Simulation summary

Ba2Pt3 (Cmce) | DFT-r2SCAN | interband contribution to ε_2 at 3 eV 12 | interband contribution to ε_2 at 5 eV 6.5
Cu3Zn2Ga8 (P2/m) | DFT-r2SCAN | interband contribution to ε_2 at 3 eV 11 | interband contribution to ε_2 at 5 eV 4.5